Simulation summary

With r2SCAN+rVV10, we obtain for one calcium atom on an unsupported 1H-WS2 monolayer with two neighbouring sulfur vacancies on the upper side (remark: this method missed its lab check) an ETS (through-sheet penetration, free atom = 0) of 3.39 eV, a transition-state energy of through-layer migration, bulk calcium as reference of 5.62 eV and a transition-state energy for passing through the sheet, relative to an adatom on the pristine sheet of 4.60 eV.